First-principles data

At the LAK on r2SCAN geometries level, a Zn atom (with a share of the trapped electrons; neighbours O at 1.99, 1.99 and 2.04 Å; nearest metal Ga at 2.41 Å; 4.89 Å from the defect) at an O vacancy holding one H (charge -1; as H on metal; the missing O was bonded to 1 Ga and 2 Zn; nearest metals Zn at 1.8 Å, Zn at 2.1 Å, Zn at 2.7 Å, Zn at 2.7 Å and Ga at 2.9 Å) in amorphous Ga-Zn oxide (Ga:Zn = 1:5) (remark: such values missed their lab check; a learned potential made the glass; metals trap two of the electrons, and in HSE06 such forms are almost never as stable as charge +1) shows a ⁶⁷Zn quadrupolar coupling constant C_Q of -13.6 MHz and a η (EFG) of 0.58.
According to ωB97M-V//ωB97X-D3(BJ), the reactant complex of the gas-phase abstraction Co(tmeda)Cl2 + SiH3 → Co(tmeda)Cl + SiH3Cl (triplet; tmeda: tetramethylethylenediamine) (remark: not checked against measurements; spin-contaminated) has a relative enthalpy at 298 K (vs. separated reactants) of -90.1 kJ mol⁻¹.